Simulation summary

formula & space group & case & functional & remark & formation energy [eV] \\
\hline
TiPdZn$_{2}$ & F$\bar{4}$3m & neutral V$_{\mathrm{Ti}}$, 32-atom cell, from the pure elements & PET-MAD-S 1.6 (machine-learned potential) & - & 0.79 \\
In$_{3}$Se$_{2}$S & P3m1 & neutral Se$_{\mathrm{S}}$ (site 2 of 2), 36-atom cell, from the pure elements & SCAN+rVV10 & doubtful: it includes the strain energy of another functional's geometry & 0.19 \\
Co2Pt3Ni4 & C2/m & neutral Co-on-Pt antisite (next to 4 Co, 6 Ni and 2 Pt), 36-atom cell, from the pure elements & GGA-PBEsol & - & 0.24 \\
ordered Si$_{0.5}$Ge$_{0.25}$Sn$_{0.25}$ & I2$_{1}$2$_{1}$2$_{1}$ & neutral Si$_{\mathrm{Sn}}$, 32-atom cell, from the pure elements & PET-OMat-S (machine-learned potential) & - & -0.18 \\